{"formula": "trigonal GaAl2B3N6", "sg": "P3m1", "xc": "AM05", "electron band mass [m_0]": 0.57}
{"formula": "monoclinic Sc5GaN6", "sg": "C2/m", "case": "shear strain of +1.5% between the [001] and [010] directions", "xc": "PBE", "remark": "doubtful: the gap is so narrow that the bands may be inverted", "electron band mass [m_0]": 0.24}
{"formula": "orthorhombic BaTiO3", "sg": "C222_1", "case": "(001) biaxial strain, ε = +1.6%", "xc": "PBEsol", "electron band mass [m_0]": 0.74, "experiment": "unstrained BaTiO3 (phase not stated): electron mass 10 m_e (smallest effective mass, slightly oxygen-deficient)"}
{"formula": "trigonal SiH", "sg": "P-3m1", "case": "(0001) biaxial strain, ε = -2%", "xc": "LDA", "electron band mass [m_0]": 0.29}